crystal; space group; case; theory; remark; energy of substitution [eV]
Mg-Au-Ga compound MgAuGa; P31m, No. 157; silver substituting for gold (next to 6 Ga and 3 Mg), 1 out of 9; MS2; doubtful: it includes the strain energy of another functional's geometry; 0.76
TiPtSe2Te2; -; Bi substituting for Te (next to 3 Ti) in a sheet, 1 in 8; rev-vdW-DF2; doubtful: it includes the strain energy of another functional's geometry; 0.90
HfSnSi2O8; I-4m2; In substituting for Si (site 1 of 2), 1 in 6; PET-OMat-S (machine-learned potential); -; 7.05
W3MoO12; Pmm2; V substituting for W (site 2 of 2), 1 in 6; PET-OMAD-S (machine-learned potential); -; 1.38
Y2CH2; P-3m1, No. 164; nitrogen substituting for carbon, 1 out of 6; r2SCAN; -; -3.01
GaAlN2 (gallium aluminum nitride); P3m1, No. 156; oxygen substituting for nitrogen (next to 1 Al and 3 Ga), 1 out of 18; PBEsol; -; -0.40
As2Ga3InSb2; P3m1, No. 156; magnesium substituting for gallium (site 3 of 3), +1.6% (0001) epitaxial strain, dopant fraction 1/12; PBE; doubtful; -0.37
lautite (AsCuS); -; nickel substituting for copper, 1 out of 8; AM05; doubtful: it includes the strain energy of another functional's geometry; -0.01
C15 ScAl2; Fd-3m; Mg substituting for Sc, 1 in 8; PET-MAD-S 1.6 (machine-learned potential); -; 1.36
MoSeTe; P-6m2, No. 187; bismuth substituting for tellurium, 1 out of 8; r²SCAN+rVV10; doubtful: it includes the strain energy of another functional's geometry; 1.39
BiS3Sb; -; tin substituting for bismuth in a sheet, 1 out of 4; r2SCAN; -; 0.37
NaMgAs (sodium magnesium arsenide); P4/nmm, No. 129; germanium substituting for arsenic, 1 out of 8; PBEsol; doubtful: it includes the strain energy of another functional's geometry; 1.82
Na2O4S-V; -; platinum substituting for sodium, 1 out of 8; PET-OMat-S (machine-learned potential); -; 6.04
R8 Ge; -; boron on a lattice site (site 2 of 2), 1 out of 32; PBEsol; -; 1.10
post-perovskite CaIrO3; -; fluorine substituting for oxygen (5-fold site), 1 out of 18; SevenNet-l3i5 (machine-learned potential); -; -0.88
AsGa6P5; R3, No. 146; aluminum substituting for gallium (site 3 of 4), 1 out of 12; SevenNet-0+D3(BJ) (machine-learned potential); -; -0.42
KRbWCl6 (potassium rubidium tungsten chloride); F-43m, No. 216; bismuth substituting for tungsten, 1 out of 4; PBEsol; -; -1.06
HfVS4 (hafnium vanadium sulfide); P-3m1, No. 164; chromium substituting for vanadium, 1 out of 4; LDA; doubtful: it includes the strain energy of another functional's geometry; 1.07
löllingite-type As2Ru; -; cobalt substituting for ruthenium, 1 out of 8; PBE; doubtful: it includes the strain energy of another functional's geometry; 0.57
Co2GaAl2; P3m1; Cu substituting for Al (6-fold site), 1 in 12; SevenNet-0 (machine-learned potential); -; 1.71
InTe (indium telluride); P63/mmc, No. 194; cadmium substituting for indium, 1 out of 16; PBE+D3(BJ); doubtful; 0.38
Pt-Cu-Al compound PtCuAl2; P4mm, No. 99; nickel substituting for platinum, 1 out of 8; PET-OMat-S (machine-learned potential); -; 0.62
GeRu4Si3; R3, No. 146; arsenic substituting for germanium, 1 out of 4; SevenNet-0 (machine-learned potential); -; 0.28
Al2Bi2Cl8Cu2S3; P63/m, No. 176; antimony substituting for bismuth, 1 out of 4; PBE+D3(BJ); -; 0.39
β-N4Si3; -; carbon substituting for nitrogen (site 1 of 2), 1 out of 16; PBE; doubtful; 3.35
Ge3N4; I-43d; C substituting for N, 1 in 16; PBE+D3; -; 2.22
Mg3CdO4 (magnesium cadmium oxide); P4/mmm, No. 123; fluorine substituting for oxygen (site 2 of 3), -1% (001) epitaxial strain, dopant fraction 1/16; SevenNet-l3i5 (machine-learned potential); -; 0.45
WMoSe3Te; P3m1; Bi substituting for Mo, 1 in 4; optB88-vdW; doubtful: it includes the strain energy of another functional's geometry; 4.21
MoS2Se2Ta; P3m1, No. 156; chlorine substituting for sulfur (next to 3 Ta), 1 out of 8; SevenNet-l3i5 (machine-learned potential); doubtful: it includes the strain energy of another functional's geometry; -0.22
Hg2STe; R3m, No. 160; iodine substituting for tellurium, 1 out of 7; PBE; -; -0.41
TiSiC2; P3m1; In substituting for Ti (site 3 of 3), 1 in 9; MACE-MPA-0 (machine-learned potential); -; 2.87
Al2AsP; P3m1, No. 156; mercury substituting for aluminum (next to 3 As and 1 P), 1 out of 18; MACE-MPA-0 (machine-learned potential); -; 2.03